formula; space group; system; functional; result
CsCl-type CaHg; -; -; PBEsol + spin-orbit coupling; ρ(300 K) 18.0 micro-ohm cm
wurtzite AlP; P63mc; holes; r²SCAN + spin-orbit coupling; max. power factor/τ (Seebeck magnitude ≥ 100 μV/K, T = 300 K) 8.4 ×10¹⁰ W/(m K² s)
BaWTeO5F2; P21/c; electrons; HSE06 + spin-orbit coupling; "highest power factor normalised by the relaxation time at 300 K 5.9 ×10¹⁰ W/(m K² s); highest power factor normalised by the relaxation time at 600 K 6.3 ×10¹⁰ W/(m K² s); highest power factor normalised by the relaxation time at 900 K 8.7 ×10¹⁰ W/(m K² s)"
CuAlCOCl4; P-1; -; r²SCAN+rVV10 and r²SCAN; "electron Fröhlich coupling constant 8.89; hole polaron coupling constant (Froehlich alpha) 13.6; average LO phonon energy 26 meV"